Calculated properties

## cubic OsAl (space group Pm-3m), no grain boundaries, completely diffuse surface scattering, orientation average
r²SCAN + SOC + a Boltzmann size-effect model results
remark: not checked against measurements; its bulk resistivity comes from a calculation that missed its lab check
square-wire resistivity at 295 K and 5 nm linewidth: 19.8 μΩ-cm
square-wire resistivity at 295 K and 10 nm linewidth: 13.6 μΩ-cm
square-wire resistivity at 295 K and 20 nm linewidth: 10.5 μΩ-cm
square-wire resistivity at 295 K and 50 nm linewidth: 8.79 μΩ-cm

## orthorhombic Ni5Al3 (space group Cmmm), upper face (010), I parallel to the (010) plane and ⊥ [001], single grain, diffuse surfaces (p = 0), lattice parameters with a less than b
r²SCAN + a Boltzmann size-effect model results
remark: not checked against measurements; its bulk resistivity comes from a calculation that missed its lab check
square-wire resistivity at 295 K and 5 nm linewidth: 33.6 μΩ-cm
square-wire resistivity at 295 K and 10 nm linewidth: 22.1 μΩ-cm
square-wire resistivity at 295 K and 20 nm linewidth: 16.2 μΩ-cm

## tetragonal YNi2Si2 (space group I4/mmm), J ⟂ [100] within the (001) surface plane, single crystal, Fuchs-Sondheimer-type diffuse surfaces with p = 0
r²SCAN + a Boltzmann size-effect model results
remark: not checked against measurements; its bulk resistivity comes from a calculation that missed its lab check
square-wire resistivity at 295 K and 5 nm linewidth: 47.8 μΩ-cm
square-wire resistivity at 295 K and 10 nm linewidth: 34.2 μΩ-cm
square-wire resistivity at 295 K and 20 nm linewidth: 27.3 μΩ-cm

## tetragonal Pt2CuIn (space group P4/mmm), J ⟂ [001] within the (100) surface plane, single crystal, Fuchs-Sondheimer-type diffuse surfaces with p = 0
r²SCAN + a Boltzmann size-effect model results
remark: not checked against measurements; its bulk resistivity comes from a calculation that missed its lab check
square-wire resistivity at 295 K and 5 nm linewidth: 42.0 μΩ-cm
square-wire resistivity at 295 K and 10 nm linewidth: 26.2 μΩ-cm
square-wire resistivity at 295 K and 20 nm linewidth: 17.7 μΩ-cm

## LiPd (space group P-6m2), averaged over orientations, single crystal with fully diffuse surfaces
r²SCAN + SOC + a Boltzmann size-effect model results
remark: not checked against measurements; its bulk resistivity comes from a calculation that missed its lab check
square-wire resistivity at 295 K and 5 nm linewidth: 42.0 μΩ-cm
square-wire resistivity at 295 K and 10 nm linewidth: 23.4 μΩ-cm
square-wire resistivity at 295 K and 20 nm linewidth: 13.9 μΩ-cm
square-wire resistivity at 295 K and 50 nm linewidth: 8.17 μΩ-cm

## orthorhombic Al6Re (space group Cmcm), no grain boundaries, completely diffuse surface scattering, orientation average
PBEsol + a Boltzmann size-effect model results
remark: not checked against measurements; its bulk resistivity comes from a calculation that missed its lab check
square-wire resistivity at 295 K and 5 nm linewidth: 124 μΩ-cm
square-wire resistivity at 295 K and 10 nm linewidth: 88.1 μΩ-cm
square-wire resistivity at 295 K and 20 nm linewidth: 70.0 μΩ-cm
square-wire resistivity at 295 K and 50 nm linewidth: 59.6 μΩ-cm

## cubic PtCu3 (space group Pm-3m), J ⟂ [001] within the (110) surface plane, single crystal, Fuchs-Sondheimer-type diffuse surfaces with p = 0
r²SCAN + a Boltzmann size-effect model results
remark: not checked against measurements; its bulk resistivity comes from a calculation that missed its lab check
square-wire resistivity at 295 K and 5 nm linewidth: 21.9 μΩ-cm
square-wire resistivity at 295 K and 10 nm linewidth: 12.5 μΩ-cm
square-wire resistivity at 295 K and 20 nm linewidth: 7.79 μΩ-cm

## Cu2TiAl (space group Fm-3m), averaged over orientations, single crystal with fully diffuse surfaces
r²SCAN + a Boltzmann size-effect model results
remark: not checked against measurements; its bulk resistivity comes from a calculation that missed its lab check
square-wire resistivity at 295 K and 5 nm linewidth: 38.3 μΩ-cm
square-wire resistivity at 295 K and 10 nm linewidth: 26.4 μΩ-cm
square-wire resistivity at 295 K and 20 nm linewidth: 20.6 μΩ-cm
square-wire resistivity at 295 K and 50 nm linewidth: 17.4 μΩ-cm

## orthorhombic Al3Ni (space group Pnma), (001)-oriented single crystal, current direction [100], completely diffuse boundary scattering at the surfaces
r²SCAN + a Boltzmann size-effect model results
remark: not checked against measurements; its bulk resistivity comes from a calculation that missed its lab check
square-wire resistivity at 295 K and 5 nm linewidth: 52.2 μΩ-cm
square-wire resistivity at 295 K and 10 nm linewidth: 32.7 μΩ-cm
square-wire resistivity at 295 K and 20 nm linewidth: 23.0 μΩ-cm

## MAX-phase Ti2AlN, no grain boundaries, completely diffuse surface scattering, orientation average
RPBE + a Boltzmann size-effect model results
remark: not checked against measurements; its bulk resistivity comes from a calculation that missed its lab check
square-wire resistivity at 295 K and 5 nm linewidth: 49.8 μΩ-cm
square-wire resistivity at 295 K and 10 nm linewidth: 34.8 μΩ-cm
square-wire resistivity at 295 K and 20 nm linewidth: 27.3 μΩ-cm
square-wire resistivity at 295 K and 50 nm linewidth: 23.1 μΩ-cm

## orthorhombic Au3In (space group Pmmn), (110) top surface, current along [001], single crystal, fully diffuse surfaces, setting with a < b
r²SCAN + a Boltzmann size-effect model results
remark: not checked against measurements; its bulk resistivity comes from a calculation that missed its lab check
square-wire resistivity at 295 K and 5 nm linewidth: 31.8 μΩ-cm
square-wire resistivity at 295 K and 10 nm linewidth: 22.7 μΩ-cm
square-wire resistivity at 295 K and 20 nm linewidth: 17.6 μΩ-cm

## orthorhombic ScGe (space group Cmcm), no grain boundaries, completely diffuse surface scattering, orientation average
r²SCAN + a Boltzmann size-effect model results
remark: not checked against measurements; its bulk resistivity comes from a calculation that missed its lab check
square-wire resistivity at 295 K and 5 nm linewidth: 104 μΩ-cm
square-wire resistivity at 295 K and 10 nm linewidth: 68.9 μΩ-cm
square-wire resistivity at 295 K and 20 nm linewidth: 51.5 μΩ-cm
square-wire resistivity at 295 K and 50 nm linewidth: 41.7 μΩ-cm

## hexagonal SrNi2Ge (space group P63/mmc), no grain boundaries, completely diffuse surface scattering, orientation average
r²SCAN + SOC + a Boltzmann size-effect model results
remark: not checked against measurements; its bulk resistivity comes from a calculation that missed its lab check
square-wire resistivity at 295 K and 5 nm linewidth: 142 μΩ-cm
square-wire resistivity at 295 K and 10 nm linewidth: 87.4 μΩ-cm
square-wire resistivity at 295 K and 20 nm linewidth: 60.7 μΩ-cm
square-wire resistivity at 295 K and 50 nm linewidth: 45.8 μΩ-cm

## ScCu2 (space group I4/mmm), averaged over orientations, single crystal with fully diffuse surfaces
PBEsol + a Boltzmann size-effect model results
remark: not checked against measurements; its bulk resistivity comes from a calculation that missed its lab check
square-wire resistivity at 295 K and 5 nm linewidth: 39.5 μΩ-cm
square-wire resistivity at 295 K and 10 nm linewidth: 25.6 μΩ-cm
square-wire resistivity at 295 K and 20 nm linewidth: 18.6 μΩ-cm
square-wire resistivity at 295 K and 50 nm linewidth: 14.4 μΩ-cm

## CsCl-type ScCu, J ⟂ [001] within the (110) surface plane, single crystal, Fuchs-Sondheimer-type diffuse surfaces with p = 0
r²SCAN + a Boltzmann size-effect model results
remark: not checked against measurements; its bulk resistivity comes from a calculation that missed its lab check
square-wire resistivity at 295 K and 5 nm linewidth: 41.0 μΩ-cm
square-wire resistivity at 295 K and 10 nm linewidth: 31.3 μΩ-cm
square-wire resistivity at 295 K and 20 nm linewidth: 26.6 μΩ-cm

## face-centered cubic Ir, no grain boundaries, completely diffuse surface scattering, orientation average
PBEsol + a Boltzmann size-effect model results
remark: not checked against measurements
square-wire resistivity at 295 K and 5 nm linewidth: 11.4 μΩ-cm
square-wire resistivity at 295 K and 10 nm linewidth: 7.77 μΩ-cm
square-wire resistivity at 295 K and 20 nm linewidth: 5.93 μΩ-cm
square-wire resistivity at 295 K and 50 nm linewidth: 4.88 μΩ-cm

## TaB (space group Cmcm), (011) top surface, current in that plane and perpendicular to [100], single crystal with fully diffuse surfaces
r²SCAN + a Boltzmann size-effect model results
remark: not checked against measurements; its bulk resistivity comes from a calculation that missed its lab check
square-wire resistivity at 295 K and 5 nm linewidth: 31.6 μΩ-cm
square-wire resistivity at 295 K and 10 nm linewidth: 19.9 μΩ-cm
square-wire resistivity at 295 K and 20 nm linewidth: 13.9 μΩ-cm

## orthorhombic V2B3 (space group Cmcm), J ⟂ [100] within the (001) surface plane, single crystal, Fuchs-Sondheimer-type diffuse surfaces with p = 0
r²SCAN + a Boltzmann size-effect model results
remark: not checked against measurements; its bulk resistivity comes from a calculation that missed its lab check
square-wire resistivity at 295 K and 5 nm linewidth: 42.7 μΩ-cm
square-wire resistivity at 295 K and 10 nm linewidth: 29.6 μΩ-cm
square-wire resistivity at 295 K and 20 nm linewidth: 22.9 μΩ-cm

## cubic Al2Y (space group Fd-3m), (110)-oriented single crystal, current direction [1-10], completely diffuse boundary scattering at the surfaces
r²SCAN + a Boltzmann size-effect model results
remark: not checked against measurements; its bulk resistivity comes from a calculation that missed its lab check
square-wire resistivity at 295 K and 5 nm linewidth: 60.2 μΩ-cm
square-wire resistivity at 295 K and 10 nm linewidth: 44.8 μΩ-cm
square-wire resistivity at 295 K and 20 nm linewidth: 36.4 μΩ-cm

## theta-CuAl2 (space group I4/mcm), J ⟂ [001] within the (100) surface plane, single crystal, Fuchs-Sondheimer-type diffuse surfaces with p = 0
r²SCAN + a Boltzmann size-effect model results
remark: not checked against measurements; its bulk resistivity comes from a calculation that missed its lab check
square-wire resistivity at 295 K and 5 nm linewidth: 25.8 μΩ-cm
square-wire resistivity at 295 K and 10 nm linewidth: 15.5 μΩ-cm
square-wire resistivity at 295 K and 20 nm linewidth: 10.3 μΩ-cm

## orthorhombic NiSi (space group Pmmn), (111) top surface, current along [1-10], single crystal, fully diffuse surfaces, setting with a < b
r²SCAN + a Boltzmann size-effect model results
remark: not checked against measurements; its bulk resistivity comes from a calculation that missed its lab check
square-wire resistivity at 295 K and 5 nm linewidth: 37.2 μΩ-cm
square-wire resistivity at 295 K and 10 nm linewidth: 24.4 μΩ-cm
square-wire resistivity at 295 K and 20 nm linewidth: 17.7 μΩ-cm

## hexagonal LiPt (space group P-6m2), J ⟂ [-12-10] within the (10-11) surface plane, single crystal, Fuchs-Sondheimer-type diffuse surfaces with p = 0
r²SCAN + a Boltzmann size-effect model results
remark: not checked against measurements; its bulk resistivity comes from a calculation that missed its lab check
square-wire resistivity at 295 K and 5 nm linewidth: 72.4 μΩ-cm
square-wire resistivity at 295 K and 10 nm linewidth: 40.8 μΩ-cm
square-wire resistivity at 295 K and 20 nm linewidth: 25.0 μΩ-cm

## β1-NiZn (space group P4/mmm), (111) top surface, current along [1-10], single crystal with fully diffuse surfaces
r²SCAN + a Boltzmann size-effect model results
remark: not checked against measurements; its bulk resistivity comes from a calculation that missed its lab check
square-wire resistivity at 295 K and 5 nm linewidth: 37.3 μΩ-cm
square-wire resistivity at 295 K and 10 nm linewidth: 20.9 μΩ-cm
square-wire resistivity at 295 K and 20 nm linewidth: 12.6 μΩ-cm

## cubic LuRu (space group Pm-3m), J ⟂ [001] within the (110) surface plane, single crystal, Fuchs-Sondheimer-type diffuse surfaces with p = 0
r²SCAN + a Boltzmann size-effect model results
remark: not checked against measurements; its bulk resistivity comes from a calculation that missed its lab check
square-wire resistivity at 295 K and 5 nm linewidth: 22.3 μΩ-cm
square-wire resistivity at 295 K and 10 nm linewidth: 14.7 μΩ-cm
square-wire resistivity at 295 K and 20 nm linewidth: 10.7 μΩ-cm

## Al5Mo (space group R-3c), averaged over orientations, single crystal with fully diffuse surfaces
r²SCAN + SOC + a Boltzmann size-effect model results
remark: not checked against measurements; its bulk resistivity comes from a calculation that missed its lab check
square-wire resistivity at 295 K and 5 nm linewidth: 63.4 μΩ-cm
square-wire resistivity at 295 K and 10 nm linewidth: 41.7 μΩ-cm
square-wire resistivity at 295 K and 20 nm linewidth: 30.5 μΩ-cm
square-wire resistivity at 295 K and 50 nm linewidth: 24.0 μΩ-cm

## NiAs-type PtPb, no grain boundaries, completely diffuse surface scattering, orientation average
RPBE + a Boltzmann size-effect model results
remark: not checked against measurements; its bulk resistivity comes from a calculation that missed its lab check
square-wire resistivity at 295 K and 5 nm linewidth: 47.4 μΩ-cm
square-wire resistivity at 295 K and 10 nm linewidth: 35.0 μΩ-cm
square-wire resistivity at 295 K and 20 nm linewidth: 28.8 μΩ-cm
square-wire resistivity at 295 K and 50 nm linewidth: 25.3 μΩ-cm

## NiAs-type IrSn, (10-11)-oriented single crystal, current direction [-12-10], completely diffuse boundary scattering at the surfaces
r²SCAN + a Boltzmann size-effect model results
remark: not checked against measurements; its bulk resistivity comes from a calculation that missed its lab check
square-wire resistivity at 295 K and 5 nm linewidth: 29.3 μΩ-cm
square-wire resistivity at 295 K and 10 nm linewidth: 18.3 μΩ-cm
square-wire resistivity at 295 K and 20 nm linewidth: 12.8 μΩ-cm

## C54 TiGe2 (space group Fddd), top surface (001), transport along [110], monocrystalline, completely diffuse boundary scattering, a shortest and c longest lattice parameter
r²SCAN + a Boltzmann size-effect model results
remark: not checked against measurements; its bulk resistivity comes from a calculation that missed its lab check
square-wire resistivity at 295 K and 5 nm linewidth: 38.6 μΩ-cm
square-wire resistivity at 295 K and 10 nm linewidth: 26.4 μΩ-cm
square-wire resistivity at 295 K and 20 nm linewidth: 20.2 μΩ-cm

## orthorhombic YNi4Si (space group Cmmm), upper face (101), I parallel to the (101) plane and ⊥ [10-1], single grain, diffuse surfaces (p = 0), lattice parameters with a less than b
r²SCAN + a Boltzmann size-effect model results
remark: not checked against measurements; its bulk resistivity comes from a calculation that missed its lab check
square-wire resistivity at 295 K and 5 nm linewidth: 29.4 μΩ-cm
square-wire resistivity at 295 K and 10 nm linewidth: 20.4 μΩ-cm
square-wire resistivity at 295 K and 20 nm linewidth: 15.9 μΩ-cm

## CrB-type ScSi, (100)-oriented single crystal, current direction [001], completely diffuse boundary scattering at the surfaces
r²SCAN + a Boltzmann size-effect model results
remark: not checked against measurements; its bulk resistivity comes from a calculation that missed its lab check
square-wire resistivity at 295 K and 5 nm linewidth: 16.3 μΩ-cm
square-wire resistivity at 295 K and 10 nm linewidth: 12.5 μΩ-cm
square-wire resistivity at 295 K and 20 nm linewidth: 10.6 μΩ-cm

## B2 RhAl, (001)-oriented single crystal, current direction [100], completely diffuse boundary scattering at the surfaces
r²SCAN + a Boltzmann size-effect model results
remark: not checked against measurements; its bulk resistivity comes from a calculation that missed its lab check
square-wire resistivity at 295 K and 5 nm linewidth: 54.8 μΩ-cm
square-wire resistivity at 295 K and 10 nm linewidth: 30.1 μΩ-cm
square-wire resistivity at 295 K and 20 nm linewidth: 17.4 μΩ-cm

## B20 CoSi (space group P213), (001) top surface, current in that plane and perpendicular to [100], single crystal with fully diffuse surfaces
r²SCAN + a Boltzmann size-effect model results
remark: not checked against measurements; its bulk resistivity comes from a calculation that missed its lab check; leaves out conduction by topological surface states
square-wire resistivity at 295 K and 5 nm linewidth: 361 μΩ-cm
square-wire resistivity at 295 K and 10 nm linewidth: 234 μΩ-cm
square-wire resistivity at 295 K and 20 nm linewidth: 160 μΩ-cm